Calculated properties

When CHCHN adsorbed on the Co/Si-terminated CoSi2(110) surface is calculated with rev-vdW-DF2, the sum of net atomic Bader charges over the adsorbate is -1.88 e, the ΔΦ (after minus before adsorption) at one adsorbate per 1.21 nm² is -0.30 eV and the largest harmonic frequency of the adsorbed species is 2982 cm^-1.

We ran r2SCAN on r2SCAN+rVV10 geometries on a C atom (in C2H6Al; bonded to 3 H and Al; one of 2 alike) of the adsorbed product of the step O-H* + AlMe3 → O-AlMe2* + CH4 on amorphous Al2O3 with 7.2 OH per nm² (coverage 0.90 per nm²) (remark: one small patch, and a learned potential made the glass; the surface is metastable, as it has a lower form; the product may have lower forms) and found that its ground-state partial charge on C from Bader analysis is -0.71 e, its QTAIM charge of C in the presence of the core hole, including the hole's charge is -1.38 e, its adsorbate's uptake of Bader electrons in response to core ionisation (overstates the charge transfer) is 0.11 and its spread of initial-state C 1s binding-energy shifts over like sites (maximum minus minimum) is 0.11 eV.

When the product complex of the gas-phase abstraction MoOCl4 + GeH3 → MoOCl3 + GeH3Cl (doublet) is calculated with ωB97X-D3(BJ), the length of the Mo–Cl bond that is cleaved in the reaction is 2.61 Å, the Mo-Cl MBO (bond broken on reaction) is 0.43, the Ge-Cl bond distance (bond that forms during the reaction) is 2.21 Å and the germanium-chlorine bond order from Mayer analysis for the bond that the reaction forms is 0.79.

We ran DD-PBE0 on HSE06 geometries on a substitutional Zr impurity at the Si site next to a substitutional P impurity at the Si site (Zr_Si–P_Si) in alpha-quartz SiO2 (charge 0, spin 1/2, about C1 symmetry, nucleus: P with 4 O at 1.58 to 1.73 Å, part of the defect and with the most spin) (remark: this charge is never the stable one; the isotropic part lacks core polarization) and found that its ³¹P isotropic hyperfine interaction a_iso is 3424 MHz and its ³¹P dipolar HFC A_dip (A∥ = A_iso + 2A_dip) is 158 MHz.

We ran binary-encounter-Bethe (BEB) theory on G0W0 levels//ωB97X-D3(BJ) on gaseous Si(NMe2)(OEt) (name: (dimethylamido)(ethoxo)silicon) (remark: not checked against measurements) and found that its total electron-impact ionization cross section at 10 eV is 0.403 Å², its total electron-impact ionization cross section at 12 eV is 1.21 Å², its total electron-impact ionization cross section at 15 eV is 3.06 Å², its total electron-impact ionization cross section at 20 eV is 7.31 Å², its total electron-impact ionization cross section at 30 eV is 13.5 Å² and its total electron-impact ionization cross section at 50 eV is 18.5 Å².

We ran DFT-PBEsol on B diffusion along the Σ3 (111)[1-10] symmetric tilt grain boundary in fcc Cu (remark: the same calculation in r2SCAN missed its lab check) and found that its energy change on segregation from the lowest-energy site in bulk Cu (negative if energetically favourable) is 0.00 eV.

When an N atom (bonded to 2 C and Ta; one of 3 alike) of intact adsorbed Ta(NMe2)5 on ZrO2(-111) (monoclinic, clean surface) (surface coverage 0.75 nm⁻²) is calculated with PBEsol ΔSCF on r2SCAN+rVV10 geometries (remark: not checked against measurements; partly dissociated, with a bond stretched by over 18%), the core-level N 1s binding-energy shift relative to N bonded to 2 C and Ta in gaseous Ta(NMe2)5, a mean over 5 such atoms is 0.22 eV.

We ran DFT-HSE06 on a C self-interstitial next to a substitutional P impurity at the Si site (C_i–P_Si) in 4H-SiC (#186) (most stable configuration of each charge state) (remark: the spin is unsure; not checked against measurements) and found that its (+1/0) charge transition level above the VBM at -1.5% hydrostatic volume change is 1.465 eV, its (+1/0) charge transition level above the VBM at +1.5% hydrostatic volume change is 1.502 eV, its defect level E(+1/0) − Ev, (001) biaxial strain of +2% is 1.163 eV, its (+1/0) charge transition level above the VBM at -1% strain under uniaxial stress along [100], most favorable defect orientation is 1.381 eV and its (+1/0) charge transition level above the VBM at +1% strain under uniaxial stress along [100], most favorable defect orientation is 1.358 eV.